GaSeBr$_7$ (space group Pc) by r2SCAN+rVV10 => E$_{form}$ -0.51 eV/atom
Zn2NiPaO6 (space group C2/c) by r2SCAN+U => n(Pa 5f) per atom summed over filled states 1.5, occupied Pa 5f band center relative to the Fermi level -1.96 eV, n(O 2p) per atom summed over filled states 4.9, occupied O 2p band center relative to the Fermi level -2.69 eV
MgHf$_4$In$_5$ (space group P4/mmm) by r²SCAN => minimum hafnium–indium bond distance d$_{min}$ 3.10 Å, shortest Hf–Hf distance 3.11 Å, shortest In–In distance 3.11 Å, shortest Mg–Mg distance 3.11 Å
CuAmS2 (space group P21/c) by r²SCAN => minimum copper–sulfur bond distance d$_{min}$ 2.30 Å, minimum americium–sulfur bond distance d$_{min}$ 2.80 Å
CuGa$_2$S$_4$ (space group P$\bar{4}$2m) by r²SCAN => Ga quadrupolar coupling magnitude 0.986 MHz, position of the highest-frequency peak in the gallium NQR spectrum 0.548 MHz, principal EFG component V$_{zz}$ at the S site -6.97 ×10²¹ V/m², η$_Q$(S) 0.69, S quadrupolar coupling magnitude 11.7 MHz, position of the highest-frequency peak in the sulfur NQR spectrum 6.30 MHz
C$_{11}$H$_{13}$NO$_3$S (space group P$\bar{1}$) by r2SCAN+rVV10 => calculated bandgap 3.70 eV
K$_2$AgCoF$_6$ (space group P$\bar{1}$) by r2SCAN+U => cell volume per atom 15.0 A^3/atom
Na$_4$CdUO$_6$ (space group C2/m) by r²SCAN => valence-band separation E$_{v1}$ − E$_{v2}$ 0.00 eV
CaIr$_2$Al$_9$ (space group P6/mmm) by r²SCAN => ω$_p$ 3.55 eV, rms electron group velocity at E$_F$ 7.96 ×10⁵ m/s, ρ$_{0λ}$ product 32.3 ×10⁻¹⁶ Ω m², smallest intraband plasma frequency 3.33 eV, largest principal value of ω$_p$ 3.96 eV, ρλ along the most favorable axis 28.0 ×10⁻¹⁶ Ω m²
Nd$_2$Cu(SO$_4$)$_2$(TeO$_3$)$_2$ (space group P$\bar{1}$) by r2SCAN+U => minimum sulfur–oxygen bond distance d$_{min}$ 1.46 Å, minimum tellurium–oxygen bond distance d$_{min}$ 1.89 Å, minimum copper–oxygen bond distance d$_{min}$ 1.95 Å, minimum neodymium–oxygen bond distance d$_{min}$ 2.39 Å
BaSrAgAu (space group Amm2) by r²SCAN (remark: metallic, and in good metals electrons carry most of the heat) => K/μ 2.21, longitudinal wave speed c$_L$ 2.75 km s⁻¹, transverse acoustic velocity 1.46 km s⁻¹, average speed of sound 1.63 km s⁻¹, Debye characteristic temperature 152 K, κ$_{min}$ 0.31 W m-1 K-1
Ba$_2$N$_2$Te (space group C2/c) by HSE06 => size of the largest magnetic moment inside any nitrogen atomic sphere 0.26 μ_B
ZrO(SO$_4$) (space group Pnma) by HSE06 => calculated bandgap 5.38 eV
Sc$_3$Zr$_3$FeSb$_2$ (space group P$\bar{6}$2m) by r²SCAN => n(Sb 5s) per atom summed over filled states 1.5, occupied Sb 5s band center relative to the Fermi level -10.19 eV, n(Sb 5p) per atom summed over filled states 3.8, occupied Sb 5p band center relative to the Fermi level -3.54 eV
TlNiTc$_2$O$_8$ (space group C2/m) by r2SCAN+U => principal EFG component V$_{zz}$ at the Tl site -11.1 ×10²¹ V/m², η$_Q$(Tl) 0.17, principal EFG component V$_{zz}$ at the Ni site -1.04 ×10²¹ V/m², η$_Q$(Ni) 0.31, Ni quadrupolar coupling magnitude 4.08 MHz, position of the highest-frequency peak in the nickel NQR spectrum 2.07 MHz
PtCrHfO$_6$ (space group P4$_2$nm) by r²SCAN => opposite-spin valence band edge below the VBM 0.36 eV, spin splitting between the conduction band edges 0.94 eV
KTl$_2$In$_3$Cl$_6$ (space group C2/m) by r2SCAN+rVV10 => minimum potassium–chlorine bond distance d$_{min}$ 3.05 Å, minimum indium–chlorine bond distance d$_{min}$ 3.09 Å, minimum thallium–chlorine bond distance d$_{min}$ 3.16 Å
Ti$_2$Fe$_2$Co$_2$GaAl (space group P$\bar{4}$m2) by r²SCAN => E$_{form}$ -0.41 eV/atom
Cs$_2$CoNpO$_6$ (space group I4/mmm) by r2SCAN+U => minimum cobalt–oxygen bond distance d$_{min}$ 1.84 Å, minimum neptunium–oxygen bond distance d$_{min}$ 1.85 Å, minimum cesium–oxygen bond distance d$_{min}$ 2.95 Å
Y$_3$Ga$_3$Al (space group C2/m) by r²SCAN => net magnetic moment μ 0.18 Bohr magnetons per atom
YZrGe$_4$ (space group Amm2) by r²SCAN => mean Bader charge on yttrium atoms 1.62 e, mean Bader charge on zirconium atoms 1.50 e, mean Bader charge on germanium atoms -0.78 e
ScZr2Sb2 (space group P4/mbm) by r²SCAN => interband contribution to ε$_2$ at 3 eV 13, interband contribution to ε$_2$ at 5 eV 11
CaTiMo(PO$_4$)$_3$ (space group R3c) by r2SCAN+U => mean Ca Bader volume 13.3 Å³, mean Ti Bader volume 7.1 Å³, mean Mo Bader volume 12.0 Å³, mean P Bader volume 2.8 Å³, mean O Bader volume 16.2 Å³
Ba$_6$Ge$_5$N$_2$ (space group Pmmn) by r²SCAN => K$_0$ 40 GPa
HfAgGa2 (space group P4/mmm) by r²SCAN => ρ × λ (worst axis) 17.6 ×10⁻¹⁶ Ω m²
NaLiNpO4 (space group Imma) by r2SCAN+U => calculated minimum vertical gap between the valence and conduction bands 2.19 eV, calculated E$_g$ (with SOC) 1.78 eV
C$_{15}$H$_{16}$N$_2$O$_4$S (space group P$\bar{1}$) by HSE06 => calculated minimum vertical gap between the valence and conduction bands 4.25 eV, calculated E$_g$ (with SOC) 4.22 eV
Mg$_3$PdBi (space group P2$_1$/m) by r²SCAN => mean Bader charge on magnesium atoms 1.47 e, mean Bader charge on palladium atoms -2.70 e, mean Bader charge on bismuth atoms -1.72 e
Rb$_3$ZnSn$_4$ (space group Pmmn), 119Sn Mössbauer parameters by r²SCAN => site-averaged isomer shift δ$_{IS}$ (CaSnO$_3$ or SnO$_2$ reference) 2.33 mm/s
TlCaIO$_6$ (space group P$\bar{3}$1c) by r²SCAN => principal EFG component V$_{zz}$ at the I site 1.79 ×10²¹ V/m², η$_Q$(I) 0.00, I quadrupolar coupling magnitude 29.7 MHz, position of the highest-frequency peak in the iodine NQR spectrum 8.91 MHz, principal EFG component V$_{zz}$ at the O site 13.6 ×10²¹ V/m², η$_Q$(O) 0.68
SrY(BO$_3$)$_2$ (space group R$\bar{3}$) by r²SCAN => interband contribution to ε$_2$ at 3 eV 0.00, interband contribution to ε$_2$ at 5 eV 0.11
La3YSn12 (space group P4/mmm) by r²SCAN => hyperbolic window width 0.00 eV, mean imaginary dielectric constant ε₂ due to interband transitions at wavelengths of 800 to 2500 nm 43